First-principles data

| Formula | System | Method | Remark | in-plane infrared intensity Ix + Iy per cell [km/mol] |
|---|---|---|---|---|
| (101) surface of α-cristobalite SiO2 with 4.9 Q³ silanols/nm² | band of the Si-O stretch of OH bonded to Si (mixed with the motion of the slab's own bonds; bend of OH bonded to Si; 5 modes per cell) at the reacting site before the step O-Ru(C5H5)* + HCOOH → O-Ru(O2CH)* + CpH (earlier: RuCp2 binds at O-H and loses Cp as CpH), 1.6 nm² surface cell | PBEsol | not checked against measurements; rough, from few k-points | 620 |